DFT results

r2SCAN meta-GGA predicts that Ac1 Hg2 O1 in P21/m has an atomic volume of 24.9 Å³ per atom.